First-principles data

## Zr6PdBi2 in No. 157, Bi-site Pb (PbBi), 1 out of 6
HSE06 results
density of electronic states g(E) within roughly 0.4 eV on either side of the Fermi level: 0.541 states/eV per atom

## Mg4NbPd5 in No. 123, neutral Nb monovacancy (VNb), 40-atom cell, chemical potentials of the pure elements
rMS-RPBEl results
remark: doubtful: it includes the strain energy of another functional's geometry
formation enthalpy: 2.0 eV

## Pd in No. 63
r2SCAN+D3(BJ)-ATM results
density of electronic states g(E) within roughly 0.4 eV on either side of the Fermi level: 1.782 states/eV per atom

## YbNiC2(010) slab in No. 38, 4.5-Å-thick slab
r2SCAN results
surface formation energy: 2.1 J m⁻²